SevenNet-l3i5 (machine-learned potential) gives orthorhombic In2RhCa (Cmcm) a lowest zone-centre optic mode frequency (negative when imaginary) of 63.77 cm-1.
DFT-PBEsol predicts that YIr2In (P63/mmc) (+3% uniaxial strain along [1-100]) has a strain energy of 4.449 meV per atom and a longitudinal stress in uniaxial tension (+) or compression (−) of 2.318 GPa.
DFT-r2SCAN gives monoclinic Ga2Zr4S (C2/m) an E_f of -0.96 eV atom⁻¹.
EAM (force field) predicts that monoclinic AlCuTi2 (P21/m) (+2.4% [100] uniaxial strain) (remark: doubtful: it relaxed to a cell whose proportions differ from the given one's by over 8%) has a strain energy of 0.742 meV per atom and a longitudinal stress in uniaxial tension (+) or compression (−) of 0.585 GPa.
MACE-MPA-0+D3(BJ) (machine-learned potential) gives triclinic C10H8N2S (P-1) (P = 1.5 GPa) (remark: doubtful: it relaxed to a cell whose proportions differ from the given one's by over 8%) a lowest zone-centre optic mode frequency (negative when imaginary) of 54.90 cm-1.
DFT-r2SCAN predicts that hexagonal ZnMo2N (P63/mmc) has an E_f of -0.16 eV atom⁻¹.
PET-OMat-S (machine-learned potential) gives NaScSe2 (P3m1) an E_f of -1.51 eV atom⁻¹.
DFT-PBEsol predicts that rhombohedral SnCaC2O6 (R-3) has a volume of 13.0 Å³/atom.
DFT (LDA) predicts that VMo2S4Te2 (P3m1) has a net magnetization of 0.06 μ_B/atom.
DFT-r2SCAN gives tetragonal CuRu4Sr2Sb3 (P-4m2) a volume of 21.0 Å³/atom.
DFT-r2SCAN predicts that CsNaLaRuO6 (F-43m) has a lattice parameter along the a axis of 8.547 Å, a volumetric mass density of 5.232 g/cm^3 and an average nearest-neighbor distance of 2.164 Å.
DFT-PBEsol predicts that tetragonal NiCo2Ge3 (P4/mmm) has a volume of 12.1 Å³/atom.
DFT-PBEsol gives monoclinic AlGa5P2Sb4 (C2) (-2.4% biaxial strain in (001), no Poisson relaxation) a calculated bandgap of 0.63 eV.
DFT-HSE06 predicts that trigonal ZnCdPb2Se4 (P3m1) has a calculated smallest valence-to-conduction band gap at the same k-point of 1.941 eV.
HISS predicts that triclinic C6H5ClN2 (P-1) (remark: doubtful) has an electron band mass of 5.44 m_e.
PET-OMat-S+D3(BJ) (machine-learned potential) gives SnZrVS6 (P3m1) a second-order elastic constant C44 of 13.34 GPa and a Poisson's ratio (Voigt–Reuss–Hill average) of 0.242.
DFT-r2SCAN predicts that tetragonal Pt6Ni2Co3Rh (I4/mmm) has a density of states within about 0.4 eV of the Fermi energy of 0.876 states/eV per atom, a degree of spin polarisation around EF of -44.91 % and a largest single-site spin moment (m_max) of 2.251 μ_B.
SevenNet-l3i5+D3(BJ) (machine-learned potential) gives orthorhombic ZnSn2MgO4 (Imm2) a lowest zone-centre optic mode frequency (negative when imaginary) of 71.72 cm-1.
PBEsol+DMFT predicts that tetragonal Fe5Ta4Ti (P4/mmm) (-1.2% (001) biaxial strain) has a largest lasting magnetic moment of any d shell in the paramagnetic regime of 0.805 μ_B, a highest instantaneous on-site magnetic moment of the d electrons of 1.824 μ_B and a quasiparticle mass enhancement of 1.954.
In the lab, SiO2 (phase not stated) shows a band gap of 9.0 eV (300 K). DFT-HSE06 predicts that tetragonal silicon dioxide (SiO2) (I41/amd) (starting from the I41/amd structure) has a calculated bandgap of 7.45 eV.
WC gives rhombohedral CaSr2B6O12 (R-3) (lattice parameters set to Ba2CaB6O12 values) a harmonic average of the effective mass of holes over crystal directions of 3.002 m_e.
DFT-HSE06 gives monoclinic TaHfCr2C2N2 (C2/m) a calculated bandgap of 0.00 eV.
DFT-PBEsol gives rhombohedral Cu5HF4 (R-3m) a volume of 9.7 Å³/atom.
PBEsol+DMFT predicts that Sr4RhAg3 (R-3m) has a largest lasting magnetic moment of any d shell in the paramagnetic regime of 0.022 μ_B, a highest instantaneous on-site magnetic moment of the d electrons of 0.908 μ_B and a quasiparticle mass enhancement of 1.012.
DFT-r2SCAN predicts that hexagonal tungsten mononitride (WN) (P63/mmc) has a density of states within about 0.2 eV of the Fermi energy of 0.497 states/eV per atom.
DFT-PBEsol predicts that NbCrP (P-62m) has a density of states within about 0.2 eV of the Fermi energy of 0.804 states/eV per atom, a degree of spin polarisation around EF of 10.03 % and a largest single-site spin moment (m_max) of 0.130 μ_B.
r2SCAN+D3(BJ) predicts that Mo2VReS8 (Imm2) has an E_f of -1.03 eV atom⁻¹.
SCAN+rVV10 gives Sr3Fe2O4Cl2 (I4/mmm) a net magnetization of 0.69 μ_B/atom.
DFT-PBEsol predicts that FeAg3F7 (Cmmm) (+5.4% shear strain between [100] and [001]) has a density of states within about 0.4 eV of the Fermi energy of 0.518 states/eV per atom, a degree of spin polarisation around EF of 34.52 %, a largest single-site spin moment (m_max) of 3.983 μ_B, a strain energy of 1.063 meV per atom and a shear component of the stress tensor of 0.573 GPa.
DFT-r2SCAN gives trigonal W7Ta2 (P-3m1) a volume of 16.3 Å³/atom.
MACE-MPA-0 (machine-learned potential) predicts that tetragonal SnNiTh2N2As2 (P-4m2) (remark: without LO-TO splitting) has a highest phonon wavenumber at q = 0 (without LO–TO splitting) of 508 cm-1.
DFT-HSE06 predicts that SrAg2SiO3Se (P1) (remark: doubtful) has an E_f of -1.72 eV atom⁻¹.